Computed values

## 2H-WSe2 (P63/mmc) with Ta on 4.17% of the W sites (6.7×10²⁰ cm⁻³), bulk layered crystal, periodic array of neutral dopants, at the undoped r2SCAN+rVV10 lattice, no spin-orbit coupling
r2SCAN on r2SCAN+rVV10 geometries results
remark: not checked against measurements; the sampled k-points may miss some valleys
Fermi level below the valence band edge (undoped host with as many holes in jellium): 0.293 eV

## arsenic-doped 2H-WSe$_2$ (P63/mmc) at a doping level of 3.2×10²⁰ atoms/cm³ (1% Se-site substitution), layered bulk, neutral dopants in a periodic supercell, undoped r2SCAN+rVV10 lattice parameters, without SOC
TASK on r2SCAN+rVV10 geometries results
remark: not checked against measurements
Fermi level below the valence band edge (undoped host with as many holes in rigid bands): 0.210 eV
density of states at the Fermi level (undoped host with as many holes in rigid bands): 2.4e+21 per eV per cm³

## 2H-MoSe2 (P63/mmc) with V on 3.12% of the Mo sites (5.0×10²⁰ cm⁻³), bulk layered crystal, periodic array of neutral dopants, at the undoped r2SCAN+rVV10 lattice, no spin-orbit coupling
LAK on r2SCAN+rVV10 geometries results
remark: not checked against measurements
Fermi level below the valence band edge (undoped host with as many holes in rigid bands): 0.244 eV
density of states at the Fermi level (undoped host with as many holes in rigid bands): 3.2e+21 per eV per cm³

## 2H-WSe2 (P63/mmc) with Nb on 3.12% of the W sites (5.0×10²⁰ cm⁻³), bulk layered crystal, periodic array of neutral dopants, at the undoped r2SCAN+rVV10 lattice, no spin-orbit coupling
LAK on r2SCAN+rVV10 geometries results
remark: not checked against measurements; the sampled k-points may miss some valleys
Fermi level below the valence band edge (undoped host with as many holes in jellium): 0.265 eV

## heavily carbon-doped InAs (F-43m, 1.1×10²¹ dopant atoms/cm³ on 6.25% of the arsenic sites), periodic dopant array, charge state q = 0, cell fixed to the undoped r2SCAN+rVV10 lattice, no SOC
LAK on r2SCAN geometries results
remark: not checked against measurements
Fermi level below the valence band edge: 0.256 eV
Fermi level below the conduction band edge: 0.661 eV

## Be-doped GaAs (F-43m, 6.9×10²⁰ cm⁻³, 3.12% of Ga sites substituted), neutral dopants arranged periodically, fixed undoped r2SCAN cell, without spin-orbit interaction
TASK on r2SCAN geometries results
remark: not checked against measurements
Fermi level below the valence band edge: 0.232 eV
Fermi level below the conduction band edge: 1.802 eV

## Ge (Fd-3m) substitutionally doped with 1.4×10²¹ cm⁻³ Ga (3.12 at.%), periodically doped with neutral impurities, r2SCAN cell parameters from before doping, excluding SOC, CB edge read at the L point
r2SCAN results
remark: not checked against measurements
Fermi level below the valence band edge: 0.483 eV
Fermi level below the conduction band edge: 0.903 eV

## 4H-SiC (P63mc) with B on 6.25% of the Si sites (3.0×10²¹ cm⁻³), periodic array of neutral dopants, site beside 4 C (hexagonal), at the undoped r2SCAN lattice, site symmetry 3m, no spin-orbit coupling
HSE06 on r2SCAN geometries results
remark: not checked against measurements; another form is close in energy, and other methods may prefer it; the Fermi level is uncertain
Fermi level below the valence band edge: 0.400 eV
Fermi level below the conduction band edge: 3.331 eV

## Si$_3$Ge:Ga (P-4m2, 4.17% of Si sites, [Ga] = 1.5×10²¹ cm⁻³), ordered alloy, periodic array of neutral dopants, site beside 2 Si and 2 Ge, at the undoped r2SCAN lattice, site symmetry mm2, no spin-orbit coupling
HSE06 on r2SCAN geometries results
remark: not checked against measurements; another form is close in energy, and other methods may prefer it
Fermi level below the valence band edge (undoped host with as many holes in jellium): 0.434 eV

## c-Si (Fd-3m) at a substitutional Ga doping level of 9.2×10²⁰ cm⁻³ (atomic fraction 1.85%), neutral dopants arranged periodically, fixed undoped r2SCAN cell, without spin-orbit interaction
HSE06 on r2SCAN geometries results
remark: not checked against measurements
Fermi level below the valence band edge (undoped host with as many holes in jellium): 0.294 eV

## Si-doped GaAs (F-43m, 6.9×10²⁰ cm⁻³, 3.12% of As sites substituted), neutral dopants arranged periodically, fixed undoped r2SCAN cell, without spin-orbit interaction
TASK on r2SCAN geometries results
remark: not checked against measurements
Fermi level below the valence band edge (undoped host with as many holes in jellium): 0.235 eV

## c-Ge (Fd-3m) at a substitutional Ga doping level of 2.0×10²⁰ cm⁻³ (atomic fraction 0.463%), periodically doped with neutral impurities, r2SCAN cell parameters from before doping, excluding SOC, CB edge read at the L point
r2SCAN results
remark: not checked against measurements
Fermi level below the valence band edge: 0.152 eV
Fermi level below the conduction band edge: 0.589 eV

## 3C-SiC (F-43m) at a substitutional Ga doping level of 4.5×10²⁰/cm³ (0.926% of Si sites), neutral dopants arranged periodically, fixed undoped r2SCAN cell, without spin-orbit interaction
r2SCAN results
remark: not checked against measurements
Fermi level below the valence band edge (undoped host with as many holes in rigid bands): 0.066 eV
density of states at the Fermi level (undoped host with as many holes in rigid bands): 9.5e+21 per eV per cm³

## B-substituted 4H-SiC (P63mc, 2.78% of Si atoms replaced, dopant density 1.3×10²¹ cm⁻³), ordered array of neutral impurities on hexagonal (h) sites, 4 nearest-neighbor C, pure host's r2SCAN lattice, local symmetry 3m, spin-orbit coupling neglected
HSE06 on r2SCAN geometries results
remark: not checked against measurements; another form is close in energy, and other methods may prefer it
Fermi level below the valence band edge (undoped host with as many holes in jellium): 0.228 eV

## 3C-SiC (F-43m) with B on 6.25% of the C sites (3.0×10²¹ cm⁻³), periodic array of neutral dopants, at the undoped r2SCAN lattice, no spin-orbit coupling
r2SCAN results
remark: not checked against measurements
Fermi level below the valence band edge (undoped host with as many holes in rigid bands): 0.263 eV
density of states at the Fermi level (undoped host with as many holes in rigid bands): 1.6e+22 per eV per cm³

## Si-doped InP (F-43m, 7.3×10²⁰ cm⁻³, 3.7% of P sites substituted), periodic dopant array, charge state q = 0, cell fixed to the undoped r2SCAN+rVV10 lattice, no SOC
TASK on r2SCAN geometries results
remark: not checked against measurements
Fermi level below the valence band edge (undoped host with as many holes in rigid bands): 0.205 eV
density of states at the Fermi level (undoped host with as many holes in rigid bands): 5.5e+21 per eV per cm³

## SiGe (F-43m) with Al on 3.12% of the Ge sites (7.3×10²⁰ cm⁻³), ordered alloy, periodic array of neutral dopants, at the undoped r2SCAN lattice, no spin-orbit coupling
LAK on r2SCAN geometries results
remark: not checked against measurements
Fermi level below the valence band edge (undoped host with as many holes in jellium): 0.289 eV

## B-doped SiGe (F-43m, 3.7×10²⁰ cm⁻³, 1.56% of Ge sites substituted), neutral dopants arranged periodically in an ordered alloy, fixed undoped r2SCAN cell, without spin-orbit interaction
r2SCAN results
remark: not checked against measurements
Fermi level below the valence band edge: 0.188 eV
Fermi level below the conduction band edge: 0.952 eV

## Si3Ge (P-4m2) with In on 6.25% of the Ge sites (7.5×10²⁰ cm⁻³), ordered alloy, periodic array of neutral dopants, at the undoped r2SCAN lattice, no spin-orbit coupling
HSE06 on r2SCAN geometries results
remark: not checked against measurements
Fermi level below the valence band edge: 0.268 eV
Fermi level below the conduction band edge: 1.034 eV

## Be-doped GaAs (F-43m, 8.1×10²⁰ cm⁻³, 3.7% of Ga sites substituted), neutral dopants arranged periodically, fixed undoped r2SCAN cell, without spin-orbit interaction
r2SCAN results
remark: not checked against measurements
Fermi level below the valence band edge (undoped host with as many holes in jellium): 0.251 eV

## 3C-SiC crystal (F-43m) with 3.0×10²¹ aluminum atoms per cubic centimeter incorporated on 6.25% of its silicon sites, neutral dopants arranged periodically, fixed undoped r2SCAN cell, without spin-orbit interaction
HSE06 on r2SCAN geometries results
remark: not checked against measurements
Fermi level below the valence band edge (undoped host with as many holes in jellium): 0.294 eV

## C-doped InP (F-43m, 7.3×10²⁰ cm⁻³, 3.7% of P sites substituted), periodic dopant array, charge state q = 0, cell fixed to the undoped r2SCAN+rVV10 lattice, no SOC
LAK on r2SCAN geometries results
remark: not checked against measurements
Fermi level below the valence band edge (undoped host with as many holes in jellium): 0.184 eV

## niobium-doped 2H-MoSe$_2$ (P63/mmc) at a doping level of 3.2×10²⁰ atoms/cm³ (2% Mo-site substitution), layered bulk, neutral dopants in a periodic supercell, undoped r2SCAN+rVV10 lattice parameters, without SOC
r2SCAN on r2SCAN+rVV10 geometries results
remark: not checked against measurements
Fermi level below the valence band edge: 0.161 eV
Fermi level below the conduction band edge: 1.139 eV

## Si-doped InAs (F-43m, 2.8×10²⁰ cm⁻³, 1.56% of As sites substituted), periodic dopant array, charge state q = 0, cell fixed to the undoped r2SCAN+rVV10 lattice, no SOC
r2SCAN results
remark: not checked against measurements
Fermi level below the valence band edge (undoped host with as many holes in jellium): 0.115 eV